DFT results

At the HISS level, the Ag2MgGeS4(100) surface (space group I-4, No. 82) (d_slab = 14.1 Å) shows a theoretical band gap of 2.71 eV.

According to hybrid DFT (HSE06), VTi3C3 (space group Cmcm, No. 63) has a theoretical band gap of 0.00 eV.

According to SG4, Ti4CuSi4 (space group C2/m) has a theoretical band gap of 0.00 eV.

At the WC level, AlCaF6 (space group Fm-3m, No. 225) shows a theoretical band gap of 0.00 eV.

At the hybrid DFT (HSE06) level, GaAgSTe (space group Cc, No. 9) shows a theoretical band gap of 1.57 eV.

According to DFT (r2SCAN), the CoCs3H6(110) surface (space group Fm-3m, No. 225) (d_slab = 6.2 Å) has a theoretical band gap of 1.25 eV.

At the HISS level, the (010) surface of IrCo5Al6 (space group Cmmm) (18.2 Å film) shows a theoretical band gap of 0.00 eV.

At the HSE12 level, a (100)-oriented slab of MnSrSi (thickness ≈ 10 Å, indices referred to the ordered cell, Ba substituted for the outermost Sr) shows a theoretical band gap of 0.00 eV.

At the hybrid DFT (HSE06) level, InCuSrSe3 (space group P21/m, No. 11) shows a theoretical band gap of 1.11 eV.

At the HSE12s level, the Al3Ga4Ag(010) surface (space group C2/m, No. 12) (d_slab = 4.3 Å) shows a theoretical band gap of 0.00 eV.

At the DFT-PBEsol level, the Ag2AuPt(11-20) surface (space group R-3m, No. 166) (d_slab = 5.6 Å) shows a theoretical band gap of 0.00 eV.

At the HSEsol level, the Sn2Pt2NbSc(100) surface (space group Pmn21, No. 31) (d_slab = 4.4 Å) shows a theoretical band gap of 0.34 eV.